Calculated properties

Q: What does rev-vdW-DF2 give for NiCl2 adsorbed on Ni-terminated δ-Ni2Si(100) (axes b < a < c) precovered with 22.9 Ni per nm² (A = 1.05 nm²) (remark: a bond is so stretched that an adsorbate may be little more than its pieces; an adsorbed state may be short-lived; it may split as it lands)?
A: The shortest Ni-Ni bond length at the adsorbate/surface interface is 2.38 Å, the shortest Cl–Ni bond length between adsorbate and surface is 2.21 Å and the Ni–Cl bond distance in the adsorbate is 2.58 Å.